Simulation summary

a-In–Ga–Zn–O with cation ratio In:Ga:Zn = 5:1:3, O atom (neighbours Zn at 2.06 Å (which has 5 O), In at 2.09 Å (5 O), In at 2.12 Å (6 O), In at 2.46 Å (5 O)), defect-free, melt-quenched sample 3, broadened by 1 eV, energy scale aligned to the experimental peak of ZnO by r²SCAN with a full core hole (remark: not checked against measurements; a learned potential made the glass) => O K-edge absorption cross section at the 1st of 2 peaks 0.92 Mb, σ$_{abs}$ at O K-edge peak 2 of 2 0.78 Mb
amorphous Ga$_{2}$O$_{3}$, O atom (neighbours Ga at 1.88 Å (which has 5 O), Ga at 1.91 Å (5 O), Ga at 1.99 Å (5 O)), defect-free, melt-quenched sample 1, broadened by 1 eV, energy scale aligned to the experimental peak of ZnO by LAK with a full core hole on r²SCAN geometries (remark: not checked against measurements; a learned potential made the glass) => O K-edge absorption cross section at the 1st of 4 peaks 0.98 Mb, σ$_{abs}$ at O K-edge peak 2 of 4 0.72 Mb, O K-edge XANES peak cross-section (peak 3 of 4) 0.99 Mb, cross section at the 4th of 4 maxima in the O K-edge XANES 0.39 Mb
amorphous InGaZnO$_{4}$, O atom (neighbours Ga at 1.82 Å (which has 4 O), Zn at 1.98 Å (4 O), In at 2.10 Å (5 O)), defect-free, melt-quenched sample 6, broadened by 1 eV, energy scale aligned to the experimental peak of ZnO by r²SCAN with half a core hole (remark: not checked against measurements; a learned potential made the glass) => O K-edge absorption cross section at the 1st of 3 peaks 1.10 Mb, σ$_{abs}$ at O K-edge peak 2 of 3 1.13 Mb, O K-edge XANES peak cross-section (peak 3 of 3) 0.78 Mb
a-In–Ga–Zn–O with cation ratio In:Ga:Zn = 3:1:1, O atom (neighbours Ga at 1.91 Å (which has 5 O), Ga at 2.08 Å (5 O), In at 2.18 Å (6 O), In at 2.19 Å (6 O)), defect-free, melt-quenched sample 1, broadened by 1 eV, energy scale aligned to the experimental peak of ZnO by r²SCAN with a full core hole (remark: not checked against measurements; a learned potential made the glass) => O K-edge absorption cross section at the 1st of 2 peaks 1.22 Mb, σ$_{abs}$ at O K-edge peak 2 of 2 1.05 Mb
amorphous In$_{2}$O$_{3}$, O atom (neighbours In at 2.08 Å (which has 5 O), In at 2.20 Å (6 O), In at 2.29 Å (5 O), In at 2.33 Å (6 O)), quenched configuration 1, free of defects, after an energy-lowering rearrangement, broadening width 1 eV, measured ZnO peak used as the energy calibration standard by r²SCAN with half a core hole (remark: not checked against measurements; a learned potential made the glass) => O K-edge absorption cross section at the 1st of 3 peaks 1.38 Mb, σ$_{abs}$ at O K-edge peak 2 of 3 0.88 Mb, O K-edge XANES peak cross-section (peak 3 of 3) 0.37 Mb
a-In–Ga–Zn–O with cation ratio In:Ga:Zn = 4:2:3, O atom (neighbours Zn at 1.95 Å (which has 4 O), Zn at 1.97 Å (5 O), In at 2.29 Å (6 O), In at 2.52 Å (5 O)), defect-free, melt-quenched sample 4, broadened by 1 eV, energy scale aligned to the experimental peak of ZnO by r²SCAN with a full core hole (remark: not checked against measurements; a learned potential made the glass) => O K-edge absorption cross section at the 1st of 2 peaks 0.88 Mb, σ$_{abs}$ at O K-edge peak 2 of 2 0.90 Mb
a-In–Ga–Zn–O with cation ratio In:Ga:Zn = 1:2:1, O atom (neighbours Zn at 1.93 Å (which has 4 O), Zn at 1.94 Å (4 O), Zn at 2.01 Å (4 O), Ga at 2.02 Å (5 O)), defect-free, melt-quenched sample 4, broadened by 1 eV, energy scale aligned to the experimental peak of ZnO by r²SCAN with half a core hole (remark: not checked against measurements; a learned potential made the glass) => O K-edge absorption cross section at the 1st of 3 peaks 1.12 Mb, σ$_{abs}$ at O K-edge peak 2 of 3 1.11 Mb, O K-edge XANES peak cross-section (peak 3 of 3) 0.70 Mb
a-In–Ga–Zn–O with cation ratio In:Ga:Zn = 1:3:6, O atom (neighbours Ga at 1.87 Å (which has 4 O), Zn at 1.92 Å (3 O), Zn at 1.95 Å (4 O), Zn at 2.14 Å (4 O)), defect-free, melt-quenched sample 2, broadened by 1 eV, energy scale aligned to the experimental peak of ZnO by LAK with a full core hole on r²SCAN geometries (remark: not checked against measurements; a learned potential made the glass) => O K-edge absorption cross section at the 1st of 2 peaks 1.25 Mb, σ$_{abs}$ at O K-edge peak 2 of 2 0.47 Mb